{"compound": "Rb2SmAcSe4", "space_group": "P2/m", "method": "r²SCAN+rVV10", "electron mass (along b) [m_e]": 0.52, "electron mass (at 6° from a) [m_e]": 0.54, "electron mass (at 6° from the normal to the ab plane) [m_e]": 0.76}